Calculations on Na6CrS4 (P6_3mc, no. 186) (spin-restricted) with r2SCAN yield a lattice parameter a of 8.873 angstrom, a c of 6.842 angstrom, a calculated density of 2.265 g cm⁻³ and an average nearest-neighbor distance of 2.570 angstrom.
Calculations on xenon tetrafluoride (I4/m, no. 87) (at p = 8 GPa) with evGW@r²SCAN yield a calculated electronic band gap of 7.6 eV.
Calculations on CrBrI2 (Amm2) with rVV10 (remark: not the ground state; doubtful) yield an effective mass of electrons of 0.70 m_0.
Calculations on Z phase (NbCrN) with RPA@r²SCAN yield a ΔEf of -0.8 eV/atom.
With r²SCAN+rVV10, we obtain for RePd5 (Cmmm, no. 65) a volume per atom of 15 A^3/atom.
Calculations on La2AgP2O (C2/m, no. 12) with rMS-RPBEl (remark: doubtful: it includes the strain energy of another functional's geometry) yield a ΔEf of -1.7 eV/atom.
With r2SCAN, we obtain for ordered Mg0.4Zn0.6S (I-4m2, no. 119) a mh* (harmonic average over directions) of 0.551 m_0.
Calculations on Co3GeO4 (I-42m) with HSE06 (remark: doubtful: it includes the strain energy of another functional's geometry) yield a ΔEf of -1.2 eV/atom.
Calculations on ZrTaSn2S8 (P2/m, no. 10) (+2.4% (100) biaxial strain) with r²SCAN+D3(BJ) yield a lattice parameter a of 8.472 angstrom, a cell parameter along the b axis of 3.669 angstrom, a c of 8.939 angstrom, a calculated density of 4.595 g cm⁻³, an average nearest-neighbor distance of 2.521 angstrom and a shortest bond length from Ta to its first coordination sphere of 2.435 angstrom.
With SevenNet-l3i5 (machine-learned potential), we obtain for RbClF (I4/mmm) a c44 of 3.08 GPa, a Poisson's ratio (Hill) of 0.324, a polycrystalline longitudinal elastic wave velocity vl of 3.005 km/s, a transverse wave speed cT in a polycrystalline solid of 1.534 km/s and a θD from the mean sound velocity of 172.3 K.
With LDA (VWN), we obtain for Pt2FeNi2Si2 (C2/m, no. 12) (parallel spins) a magnetic moment per atom of 0.3 Bohr magnetons per atom.
With PBEsol, we obtain for ordered Al0.5Ga0.5N (P3m1, no. 156) (uniaxial strain ε = +1.2% along [0001]) (remark: without LO-TO splitting) a maximum zone-center phonon frequency (no LO-TO splitting) of 688 cm^-1.
With HSE06, we obtain for Fe8Au (Immm, no. 71) (spin-restricted) a calculated electronic band gap of 0.0 eV.
Calculations on WMoCo3Al3 (Pmm2, no. 25) with MS-PBEl yield a magnetic moment per atom of 0.6 Bohr magnetons per atom.
With HSE06, we obtain for ZrV2C2 (Immm) a ΔEf of -0.8 eV/atom.
With PET-OMat-S (machine-learned potential), we obtain for Ru3Ir2NiAl2 (P4/mmm, no. 123) a volume per atom of 14 A^3/atom.
Calculations on ZrSn2S2Se4 (Cm, no. 8) (at p = 4 GPa) with optPBE-vdW yield a volume per atom of 24 A^3/atom.
Calculations on Ti2TaVN2 (P4mm, no. 99) with r2SCAN yield a reflectance R at λ = 589 nm of 53.62 %, an index of refraction at 589 nm of 2.839 and an index of refraction at 193 nm of 1.670.
Calculations on Sc6BC (P2/m, no. 10) with r2SCAN yield a N(E) within ~0.2 eV of EF of 1.043 states/eV per atom.
Calculations on RbErS2 (R-3m, no. 166) (uniaxial strain ε = -2% along [1-100]) with SevenNet-0 (machine-learned potential) yield an E(ε) − E(0) of 2.077 meV per atom and a uniaxial tensile stress (negative in compression) of -1.201 GPa.
Calculations on Mg2SnSiAs4 (I-4) (-1% biaxial strain in the (100) plane) with r2SCAN yield a volume per atom of 25 A^3/atom.
With r2SCAN, we obtain for VSi4C4Sn (Cm, no. 8) (remark: doubtful: it includes the strain energy of another functional's geometry) a ΔEf of 0.2 eV/atom.
With PBEsol, we obtain for CaCdCu4O6 (Pmm2, no. 25) (-0.5% (001) biaxial strain) a N(E) within ~0.4 eV of EF of 0.288 states/eV per atom, an E(ε) − E(0) of 0.295 meV per atom and a ⟨σ∥⟩ (tension positive) of -0.750 GPa.
With r2SCAN, we obtain for FeSbSe (P2_1/c, no. 14) (+1.2% (001) biaxial strain) a mh* (harmonic average over directions) of 0.980 m_0, an E(ε) − E(0) of 4.452 meV per atom and a ⟨σ∥⟩ (tension positive) of 3.307 GPa.